Calculated properties

Compound & Space group & Case & Method & Remark & Result \\
\hline
bare (111)-oriented iridium surface & - & C atom (bonded to H and 2 C, and to 2 Ir of the surface; C-C 1.45 to 1.48 Å, C-surface Ir 2.14 to 2.34 Å) of intact adsorbed CoCp2, coverage 0.98 per nm² & r2SCAN on r2SCAN+rVV10 geometries & partly dissociated, with a bond stretched by over 18% & Bader charge of C (ground state) -0.24 e; Bader charge of C (with the core hole, counting its charge) -1.13 e; adsorbate's gain of Bader electrons with the core hole (which overstates the charge transfer) 0.93 \\
ordered Hf$_{0.5}$Zr$_{0.5}$O$_{2}$ & No. 7 & (F$_{O}$ + Al$_{Hf}$) complex, an ordered alloy, in its lowest form at each charge & DD-r2SCAN & not checked against measurements & relaxation volume (charge -2, Fermi level at the valence band top) 3.4 Å³; relaxation volume (charge -2, Fermi level at the conduction band bottom) -0.9 Å³; slope of the formation energy with tensile biaxial strain in the (001) plane (charge -2, Fermi level at the valence band top) 11 meV/%; slope of the formation energy with tensile strain under uniaxial stress along [100] (charge -2, Fermi level at the valence band top) 26 meV/% \\
the gas-phase dissociation disilazane → SiH3NH + SiH3 & - & - & ωB97M-V//ωB97X-D3(BJ) & not checked against measurements & bond dissociation energy at 0 K 4.66 eV \\
Si & - & (C$_{i}$ + S$_{Si}$) complex, charge +1, spin 1/2, about Cs symmetry, nucleus: S with 1 C at 1.74 Å and 2 Si at 2.26 Å, part of the defect, 1.74 Å from the atom with the most spin & DD-PBE0 on HSE06 geometries & - & quadrupole coupling eQVzz/h of ³³S 28.8 MHz; net spin on the atom (in its Voronoi cell) 0.011 electrons \\
ordered Ga$_{0.125}$Al$_{0.875}$N & No. 8 & As$_{Al}$, an ordered alloy, on the 2a site with 4 N neighbours at a mean 1.90 Å & HSE06 & a further charge may be stable & highest stable charge 2 e; lowest stable charge -2 e \\
amorphous SiO2 with 4.1 OH per nm² & - & reaction O-H* + Mo(PhEt)2 → O-Mo(PhEt)(PhEt·H)* (Mo(PhEt)2 = bis(ethylbenzene)molybdenum) at a full inhibitor layer of acetic acid (bound by AcOH + OH* → C2H3O2* + H2O; 3.4 per nm²), 1.45 nm² cell, gas at 10 Pa & transition-state theory on optB88-vdW//r2SCAN+rVV10 & not checked against measurements; a spectator ligand has slipped on or left its metal; one patch of a glass that a learned potential made; the slab has a lower form; with estimated vibrations & log10 of the rate constant of the reaction from the adsorbed state in s⁻¹ (250 °C) -5.1 \\
amorphous form of InGaZnO$_{4}$ & - & O atom (bonded to 2 Ga and 1 Zn; 2.92 Å from the defect) at an O vacancy holding one H (charge -1; as H on metal; the missing O was bonded to 1 Ga and 3 Zn; nearest metals Zn at 1.8 Å, Zn at 1.9 Å, Zn at 2.0 Å, Ga at 3.0 Å and In at 3.3 Å) & HSE06 on r2SCAN geometries & such values missed their lab check; a learned potential made the glass; it may ionize in a larger cell; metals trap two of the electrons, and in HSE06 such forms are almost never as stable as charge +1; the sign means little, as η is near 1 & quadrupole coupling C_Q of ¹⁷O 4.95 MHz \\
a-HfO$_{2}$ slab with 6.7 surface OH per nm² & - & reaction Hf(NEtMe)4 → HfC12H32N4(H)* (in which the surface's O-H bond parts, with what it took from the surface in brackets; Hf(NEtMe)4 = tetrakis(ethylmethylamido)hafnium) at a full inhibitor layer of acetylacetone (enol) (bound by Hacac + OH* → C5H7O2* + H2O; 3.3 per nm²), 1.19 nm² cell & optB88-vdW//r2SCAN+rVV10 & not checked against measurements; one patch of a glass that a learned potential made & transition-state energy (relative to the separated reactants) 0.37 eV; shift of the transition-state energy by the inhibitor (inhibited less uninhibited surface, each at its best site) 2.11 eV \\
hydroxylated (-111) surface of monoclinic ZrO$_{2}$, with 4.5 bridging OH groups per nm² & - & reaction Mo(CO)6 → MoC6O6* (in which its C bonds to the surface's O), 1.33 nm² cell, gas at 10 Pa & transition-state theory on ωB97M-V//r2SCAN+rVV10 & r2SCAN+rVV10 missed its lab check on sticking probabilities; with estimated vibrations & log10 of the rate constant of the reaction from the adsorbed state in s⁻¹ (250 °C) 2.8 \\
bare (110)-oriented molybdenum surface & - & Cl atom (bonded to 3 Mo of the surface; one of 3 alike) of the adsorbed product of the step MoCl3* → MoCl2* + Cl* (earlier: MoCl5 dissociates at its bond to Cl, then the fragment gives Cl to the face), coverage 0.89 per nm² & RPBE ΔSCF on r2SCAN+rVV10 geometries & not checked against measurements; the product may have lower forms & core-level Cl 2p3/2 binding-energy shift (relative to Cl bonded to H in gaseous HCl, after adding the adsorbate-free surface's work function) -3.58 eV \\
amorphous In-Ga-Zn oxide (In:Ga:Zn = 10:1:1) & - & 14 O atoms (those within 4 Å of the defect) at an O vacancy (charge 0; the missing O was bonded to 2 In and 1 Zn; nearest metals In at 1.7 Å, In at 1.9 Å, Zn at 2.1 Å, In at 3.4 Å and In at 3.5 Å) & r2SCAN & not checked against measurements; a learned potential made the glass; it may ionize in a larger cell & mean initial-state O 1s binding-energy shift (relative to the same atoms without the defect) 0.07 eV \\
[Ni(HPO$_{4}$)(H$_{2}$O)$_{5}$] dissolved in water & - & octahedral, triplet, ligand bound by 1 phosphoryl O, protonated at phosphoryl O; ligand, in any protonation state: phosphate & B3LYP-D4/C-PCM with no outer waters & - & highest harmonic wavenumber 3822 cm-1 \\
TiSi$_{2}$ & No. 180 & 1/3[11-20](0001) slip, between atomic planes 2.19 Å apart & LDA on r2SCAN geometries & not checked against measurements & unstable stacking fault energy (relaxed only along the normal) 1496 mJ/m² \\
Si DB (back bonds: 2 Ge, 1 O) near the HfO$_{2}$/SiO$_{2}$/Si$_{0.75}$Ge$_{0.25}$(001) interface (Si$_{0.75}$Ge$_{0.25}$ pseudomorphic to Si) & - & 0.4 Å into the Si0.75Ge0.25 from interface 4, the lower (001) face of Si0.75Ge0.25 against SiO2, total charge 0, reaction: among the atoms of Si-Cl + H2O, a step that breaks Si-Cl and forms Si-O, Hf-Cl and Cl-H & r2SCAN+rVV10 & one path at one site in one model; a more direct path may be much lower; the reactants have a lower arrangement; not checked against measurements & forward barrier 0.31 eV \\
lanthanum- and aluminum-doped Pca2_1 HfO$_{2}$ with the two dopants on 6.25% and 6.25% of the cation sites respectively and 3.12% of the O sites vacant for charge compensation & - & stress-free, one quasi-random Hf28La2Al2O62 cell, uniform polarization reversal with the polar and spacer layers swapping roles & r2SCAN+rVV10 & the polar phase is strongly distorted; includes an atom's hop to another site & volume per cation site (at the transition state) 33.45 Å³; computed band gap (at the transition state) 4.68 eV \\
reaction Ru(acac)3(g) + 9 O2(g) → Ru(s) + 9 CO2(g) + 6 CO(g) + 21/2 H2(g) & - & acac: acetylacetonate & ωB97M-V with measured sublimation enthalpies & this method missed its lab check & reaction enthalpy at 298 K -31.32 eV \\
cleavage of the CF$_{3}$CHI–H bond in gas-phase CF$_{3}$CH$_{2}$I & - & parent molecule: 1,1,1-trifluoro-2-iodoethane & r2SCAN-D4//ωB97X-D3(BJ) & not checked against measurements & bond dissociation energy at 0 K 4.02 eV \\
β-Si3N4(0001) with 6.0 NH2 and 6.0 NH per nm² & - & etch step (*N)2SiF2 + HF(g) + iPrOH(g) → (*N)SiF3 + *NH + CH3(CH(CH3)(OH))(g) (HF breaking the Si-N back bond, with iPrOH as the proton's relay; once the site has reacted with 1 HF; the site also has a dative bond to *NH2), 1.50 nm² cell & HSE06-D3(BJ)//r2SCAN+rVV10 & not checked against measurements; other bonds change too & reaction energy (from the separated reactants to the separated products, at the best site found) -1.24 eV \\
Sc-site Si at the commensurate Al$_{3}$Sc(111)/TiN(111) heterointerface, Ti-terminated on the TiN side & - & one solute atom per 0.87 nm², matched at 1:4 surface cells, rotated by 0°, TiN strained by -3.4% and -3.4% & r2SCAN & this method missed its lab check; an idealized interface, with no sites tried inside the TiN; the conductor would break within itself first & Rice-Wang change in the work of separation per solute atom (negative if embrittling) (solute on the Al3Sc fracture surface) 0.91 eV; change in the work of separation per area (solute on the Al3Sc fracture surface) 0.17 J/m² \\
unmodified α-MoO$_{3}$(010) surface & - & ligand transfer O* + COCl2 → O-COCl* + Cl*, which hands Cl to a top Mo atom (originally bonded to 6 O), 1.29 nm² cell & transition-state theory on RPBE//r2SCAN+rVV10 & not checked against measurements; the slab may be too thin & log10 of the rate of crossing the barrier in s⁻¹ (from the gas at 1 Torr, per free site, 150 °C) -29.0; log10 of the rate of crossing the barrier in s⁻¹ (from the gas at 1 Torr, per free site, 250 °C) -23.3; log10 of the rate of crossing the barrier in s⁻¹ (from the gas at 1 Torr, per free site, 350 °C) -19.3 \\
amorphous In-Ga oxide (In:Ga = 1:1) & - & O atom (neighbours Ga at 1.88 Å (which has 5 O), In at 2.05 Å (6 O), In at 2.32 Å (7 O)), defect-free, quenched sample 1, 1 eV broadening, energy scale calibrated to ZnO's measured peak & r2SCAN with a full core hole & such values missed their lab check; a learned potential made the glass & onset of the O K-edge absorption (where the cross-section reaches 0.25 Mb) 531.29 eV; centroid of the O K-edge absorption (over 528 to 548 eV) 538.38 eV; peak energy of the O K-edge absorption (1st of 2 peaks) 533.2 eV; peak energy of the O K-edge absorption (2nd of 2 peaks) 538.5 eV \\
a-InGaZnO (In:Ga:Zn = 2:1:1) & - & O atom (bonded to 2 In, 1 Ga and 1 Zn; 3.71 Å from the defect) at interstitial H (charge +1; as a hydroxyl; nearest metals Ga at 2.5 Å, In at 2.7 Å, In at 3.0 Å, In at 3.3 Å and Zn at 3.5 Å) & LAK on r2SCAN geometries & such values missed their lab check; a learned potential made the glass & quadrupole coupling C_Q of ¹⁷O -1.55 MHz \\
Pb single atom on freestanding graphene with a one-hexagon pore whose 6 edge atoms are singly passivated by H & - & at the transition state for passing through & r2SCAN+rVV10 & - & distance from the sheet's mid-plane 0.01 Å; Bader charge of Pb 0.63 e; Hirshfeld moment of Pb 0.00 μB; net spin moment 0 μB; shortest Pb-H distance 2.17 Å; shortest Pb-C distance 2.40 Å \\
beta-Ga2O3 & C2/m & N on O's site, on the O site with 4 Ga neighbours at a mean 2.01 Å, net spin 1 μB at charge 0 and 0 μB at charge -1, in a metastable form at charge 0 & r2SCAN & the host also self-traps holes; from an extrapolated curve; such barriers missed their lab check, and real ones can be far lower & classical capture barrier from the configuration-coordinate curves (hole capture at charge -1) 0.00 eV; Marcus capture barrier (hole capture at charge -1) 0.01 eV \\
bare W(110) & - & C atom (bonded to 2 H, C and S) of intact adsorbed EtSH, coverage 0.88 per nm² & RPBE ΔSCF on r2SCAN+rVV10 geometries & its lab check passed, but had no case like this; at best metastable, as a reacted form is lower & core-level C 1s binding energy (from the Fermi level, calibrated to one measured line) 285.07 eV \\
diamond-cubic Ge & Fd-3m & Se on Ge's site, neutral, 1e20 defects/cm³ & HSE06 (partly with r2SCAN force constants) + T-matrix and Boltzmann transport & the same calculation in r2SCAN missed its lab check; rough, as its electronic state depends on the k-points; the force constants are rough & mean phonon-defect scattering rate (0.5 THz) 0.11 ns⁻¹; mean phonon-defect scattering rate (1 THz) 2.2 ns⁻¹; mean phonon-defect scattering rate (1.5 THz) 19 ns⁻¹; mean phonon-defect scattering rate (2 THz) 75 ns⁻¹; mean phonon-defect scattering rate (3 THz) 37 ns⁻¹; mean phonon-defect scattering rate (4 THz) 26 ns⁻¹ \\
gas-phase ion-pair formation e⁻ + SiMe3(dmae) → SiMe3⁻ + dmae⁺ (rearranged) + e⁻ & - & dmae: 2-dimethylaminoethoxo & r2SCAN-D4//ωB97X-D3(BJ) & not checked against measurements & thermochemical threshold energy at 0 K 9.04 eV \\
Ge-alloyed polar Pca2₁ Hf$_{0.5}$Zr$_{0.5}$O$_{2}$ with Ge on 3.12% of cation sites & - & stress-free, one quasi-random Zr16Hf15GeO64 cell, uniform polarization reversal with the polar and spacer layers swapping roles & r2SCAN+rVV10 & another path to the same state is lower & volume per cation site (at the transition state) 35.54 Å³; computed band gap (at the transition state) 4.71 eV \\
zinc-blende AlP & F-43m & H on P's site & r2SCAN with HSE06 band edges & a charge may not be stable; a further charge may be stable & lowest stable charge -1 e \\
gas-phase reaction Hdmap → CH3C(CH2)OH + HN(CH3)2 & - & Hdmap: 1-dimethylamino-2-propanol & r2SCAN+rVV10//PBE0-D3(BJ) & not checked against measurements & reaction enthalpy at 298 K 62.9 kJ/mol \\
O vacancy with two H inside, in amorphous InGaZnO (cation ratio In:Ga:Zn = 2:1:2) & - & - & DD-PBE0 & a learned potential made the glass; not checked against measurements & standard deviation over sites of the reaction energy per H of filling the vacancy from H2 gas (charge 0 when empty and 0 when filled, Fermi level at the conduction band minimum) 0.21 eV; standard deviation over sites of the reaction energy per H of filling the vacancy from H2 gas (charge +2 when empty and 0 when filled, Fermi level at the conduction band minimum) 0.30 eV \\
B2 NiAl & Pm-3m & Ir on Al's site & PBEsol & not checked against measurements & change in formation energy at a hydrostatic volume change of -1.5% 29 meV; change in formation energy at a hydrostatic volume change of +1.5% -24 meV; change in formation energy at -2% biaxial strain in the (001) plane -46 meV; change in formation energy at +2% biaxial strain in the (001) plane -85 meV; change in formation energy at -1% strain under uniaxial stress along [100] -3 meV; change in formation energy at +1% strain under uniaxial stress along [100] -10 meV \\